{"formula": "monoclinic WBC", "sg": "P2/m", "case": "(1,1) superlattice", "xc": "r2SCAN", "average distance d_avg from B to the 3 nearest atoms [Å]": 1.725, "average distance d_avg from C to the 3 nearest atoms [Å]": 1.668}
{"formula": "monoclinic RuBC", "sg": "P2₁/m", "case": "(2,2) superlattice", "xc": "r2SCAN", "average distance d_avg from B to the 3 nearest atoms [Å]": 1.823, "average distance d_avg from C to the 3 nearest atoms [Å]": 1.741}